DFT results

According to rev-vdW-DF2, the reaction MoF6* + H* → MoF5* + HF* on Mo(321) precovered with 10.8 H per nm² (1.11 nm² cell) (remark: this method missed its lab check on clean surfaces' barriers; an adsorbed state may be short-lived; a ligand has nearly left the adsorbed molecule; the barrier may be too low, as DFT didn't follow the whole path; only an estimate, as no saddle converged) has an activation energy relative to the separately adsorbed reactants of 1.55 eV.
According to r²SCAN+rVV10//rev-vdW-DF2, the surface reaction CH3C(C)C(C)CH2(ads) + O(ads) → CH2C(C)C(C)CH2(ads) + OH(ads) on Ru(0001) (remark: the same calculation in rev-vdW-DF2 missed its lab check) has an activation energy relative to the separately adsorbed reactants of 1.76 eV.